DFT results

zinc-blende InP (F-43m), P on In's site next to P on In's site, charge +2, Cs symmetry, local vibrational mode: the highest of 12 found about its light atoms, shared by the defect's P and P by DFT (r2SCAN) (remark: the defect has a further local mode, which wasn't calculated; further local modes may be missing; may depend on the cell's size and k-points) → angle of the motion from a ⟨111⟩ direction (for the defect's P with the longer distance to its nearest P) 3 degrees